First-principles data

* rearranged form of bare monoclinic HfO2(001), then modified (O replaced by S: 8.5 per nm²), recoil ejection of HfS4 from the surface, kick along the outward normal to the group HfS4 as a whole with ligands that it shared with its neighbours, which has 2 Hf-O and 7 S-Hf bonds to the surface and whose Hf lies 1.38 Å below the highest atom, 1.06 nm² cell at 0 K, one trajectory after a recoil of 17.59 eV: r²SCAN molecular dynamics angle of its flight from the normal (as the HfS2 comes clear) 24 degrees, kinetic energy of its lateral motion (as the HfS2 comes clear) 0.19 eV, kinetic energy of its rotation and vibration (as the HfS2 comes clear) 1.31 eV, kinetic energy of the slab (as the HfS2 comes clear) 3.93 eV, largest displacement in the slab (as the HfS2 comes clear) 1.27 Å
* GaN(0001), with three Cl for every four top Ga atoms, recoil ejection of Ga from the surface, kick along the outward normal to the Ga atom, which has 3 Ga-N and 2 Ga-Cl bonds to the surface and lies 2.12 Å below the highest atom, 1.05 nm² cell at 0 K, one trajectory after a recoil of 7.093 eV: r²SCAN molecular dynamics (remark: may be off, as the trajectory didn't conserve energy well) angle of its flight from the normal (as the GaCl3 comes clear) 16 degrees, kinetic energy of its lateral motion (as the GaCl3 comes clear) 0.03 eV, kinetic energy of its rotation and vibration (as the GaCl3 comes clear) 1.03 eV, kinetic energy of the slab (as the GaCl3 comes clear) 0.46 eV, largest displacement in the slab (as the GaCl3 comes clear) 1.72 Å
* aluminum (111) (clean starting surface, added chlorine coverage 14.5 nm⁻²), recoil ejection of AlCl from the surface, kick along the outward normal to the group fragment of 1 Al and 1 Cl as a whole with ligands that it shared with its neighbours, which has 8 Al-Al and 1 Cl-Al bonds to the surface and whose Al lies 5.68 Å below the highest atom, 0.83 nm² cell at 0 K, one trajectory after a recoil of 11.31 eV: r²SCAN molecular dynamics angle of its flight from the normal (as the Al4Cl10 comes clear) 16 degrees, kinetic energy of its lateral motion (as the Al4Cl10 comes clear) 0.06 eV, kinetic energy of its rotation and vibration (as the Al4Cl10 comes clear) 2.90 eV, kinetic energy of the slab (as the Al4Cl10 comes clear) 0.55 eV, largest displacement in the slab (as the Al4Cl10 comes clear) 0.61 Å
* tungsten (110) (clean starting surface, added hydrogen coverage 21.2 nm⁻²), recoil ejection of W from the surface, one trajectory following a 10.82 eV push of W directly away from the surface along its normal, 10 W-W and 4 W-H bonds holding it, 1.21 Å beneath the uppermost atom, 0.85 nm² cell at 0 K: r²SCAN molecular dynamics angle of its flight from the normal (as the WH4 comes clear) 1 degrees, kinetic energy of its lateral motion (as the WH4 comes clear) 0.00 eV, kinetic energy of its rotation and vibration (as the WH4 comes clear) 0.45 eV, kinetic energy of the slab (as the WH4 comes clear) 1.14 eV, largest displacement in the slab (as the WH4 comes clear) 2.74 Å